Computed values

According to r²SCAN, tetragonal Ga3NAs2 [I-4m2, No. 119] (+1% biaxial strain in the (001) plane) (remark: without LO-TO splitting) has a highest Γ-point phonon frequency of 442 cm^-1.
At the r²SCAN level, tetragonal Rb2Ca2SbBi [P4mm, No. 99] (-3% uniaxial strain along [100]) (remark: without LO-TO splitting) shows a highest Γ-point phonon frequency of 202 cm^-1.
According to HSE, monoclinic AuInSTe [Cc, No. 9] (remark: without LO-TO splitting) has a highest Γ-point phonon frequency of 365 cm^-1.
According to PET-OMat-S+D3(BJ) (machine-learned potential), rhombohedral Mg2Cd3S3Te2 [R3m, No. 160] (-1.6% uniaxial strain along [11-20]) (remark: without LO-TO splitting) has a highest Γ-point phonon frequency of 371 cm^-1.
According to GGA-PBEsol, Ba2PbSnSe3S [Pm] (-1% uniaxial strain along [001]) (remark: without LO-TO splitting) has a highest Γ-point phonon frequency of 188 cm^-1.
According to PET-OMat-S+D3(BJ) (machine-learned potential), TiTeHI [R3m] (remark: without LO-TO splitting) has a highest Γ-point phonon frequency of 809 cm^-1.
According to r²SCAN, InAlP2 [R3m] (+3% biaxial strain in the (11-20) plane, other dimensions held) (remark: without LO-TO splitting) has a highest Γ-point phonon frequency of 413 cm^-1.
At the vdW-DF-C09 level, cubic Cs2NaCdF6 [Fm-3m, No. 225] (at 4 GPa) (remark: without LO-TO splitting) shows a highest Γ-point phonon frequency of 466 cm^-1.